DFT results

LiS [P63/mmc] by DFT (PBE) (remark: doubtful) → ⟨ε∞⟩ 5.457, n∞ (orientational average) 2.336